Simulation summary

compound & symmetry & case & method & theoretical band gap [eV] \\
\hline
Y2SO6 & I-42m & - & evGW@r2SCAN & 8.4 \\
BaSrSn2H12 & R-3m, no. 166 & - & PBEsol0 & 2.4 \\
C12H4Sb2Se2 & P-1 & - & HSE06+D3(BJ) & 0.0 \\
Cu3AuSn6 & R-3m, no. 166 & in the Pd3AuSn6 lattice & HSEsol & 0.0 \\